First-principles data

ordered InAs0.25Sb0.75 [I-42m, #121] was studied in LAK, where its ΔE_f equals -0.36 eV atom⁻¹.

Within r2SCAN, CuAuBi2Te6 [Cm, #8] (uniaxially strained by +0.8% along [001]) is found to have a strain energy per atom of 0.345 meV atom⁻¹ and a uniaxial stress (tension positive) of 0.395 GPa.

Within r2SCAN0, Cs2BaClI3 [Immm, #71] is found to have a theoretical E_gap of 5.74 eV.

Ca3Ga4Si2 [C2/m] (+1% uniaxial strain along [100]) was studied in PET-MAD-S 1.6 (machine-learned potential), where its volume equals 21.9 Å³ per atom.

Within HSE06, VPO5 [C2/c, #15] is found to have a ΔE_f of -2.29 eV atom⁻¹. Experimentally, VPO5 (phase not stated) has a formation enthalpy of -1658.5 kJ/mol (298 K).

Within r2SCAN, Sr2LaNbO6 [C2/m] is found to have a transverse sound velocity v_t of the polycrystalline aggregate of 2.934 km s⁻¹ and a θ_D from the mean sound velocity of 396.0 K.

Sr2FeZnO6 [Fm-3m, #225] (under 9 GPa) was studied in r2SCAN, where its lattice parameter a equals 7.611 Å, its mass per unit volume equals 5.913 g/cm³, its ⟨d_NN⟩ equals 2.015 Å, its distance from zinc to the closest atom in its first coordination shell equals 1.979 Å, its longest center-to-vertex distance in the Zn coordination polyhedron equals 1.979 Å and its volume change equals -5.375 %.

Within rigid-ion Morse (force field), SrZn2O3 [Immm, #71] is found to have a volume of 12.1 Å³ per atom.

C2N2S [Cmce, #64] was studied in optPBE-vdW, where its theoretical E_gap equals 3.78 eV.

Within revTPSS, LiCuBi2O2S2 [P-4m2] is found to have a photon energy at which the absorption coefficient reaches 10 μm⁻¹ of 2.172 eV, a reflectance (589 nm) of 34.80 %, a refractive index at 589 nm of 3.839, an imaginary refractive index (589 nm) of 0.370, a refractive index at 193 nm of 1.889 and an imaginary refractive index (193 nm) of 2.310.

Within LDA, TiRuBr6 [P-31m, #162] is found to have a volume of 25.0 Å³ per atom.

C14H12O8S4 [P-1, #2] was studied in HSE06+D3(BJ), where its theoretical min. direct gap equals 1.612 eV and its directionally averaged hole effective mass (harmonic mean) equals 2.168 m_e.

Hf6CrOsRu4 [Immm] was studied in PBEsol, where its ΔE_f equals -0.59 eV atom⁻¹.

Within LDA, MoNbCo2Si4 [P-4m2, #115] is found to have a DOS within ~0.2 eV of E_F of 0.867 states/eV per atom.

Within r2SCAN+rVV10, C10H7As3 [P-1] is found to have a directionally averaged hole effective mass (harmonic mean) of 1.461 m_e.

Ti3As [Pm-3n, #223] was studied in RPA@r2SCAN, where its ΔE_f equals -0.49 eV atom⁻¹.

Within r2SCAN0, C6H18Cr2N12 [R-3, #148] is found to have a maximum local spin moment of 2.741 μ_B.

Within PBEsol, ZrPd2In [Fm-3m, #225] is found to have a compression modulus of 158 GPa.

Within PBEsol, Cr6AgSe8 [R-3, #148] (at the lattice parameters of Mo6AgSe8) is found to have a DOS within ~0.4 eV of E_F of 0.622 states/eV per atom.

Within r2SCAN, MgSn3N4 [Pm-3m, #221] is found to have a Hill-averaged Poisson ratio of 0.256, a speed of sound (longitudinal, polycrystalline) of 6.476 km s⁻¹, a transverse sound velocity v_t of the polycrystalline aggregate of 3.709 km s⁻¹ and a θ_D from the mean sound velocity of 525.2 K.

Within vdW-DF2, Pd7GeSi6 [P4/mmm, #123] (remark: doubtful: it includes the strain energy of another functional's geometry) is found to have a ΔE_f of 0.16 eV atom⁻¹.

Within r2SCAN, BaRhO6I [P312, #149] (remark: doubtful: two programs disagree under PBEsol) is found to have an average electron effective mass of 1.25 m_e.

AuAlS2 [P42/m] was studied in HSE06 (remark: doubtful: two programs disagree under PBEsol), where its average nearest-neighbor distance at the 2-coordinate Au site equals 2.309 Å.

Within r2SCANh, Pb2ZrTiN4 [P4mm, #99] (at the lattice parameters of Ba2ZrTiN4) is found to have a theoretical min. direct gap of 1.157 eV.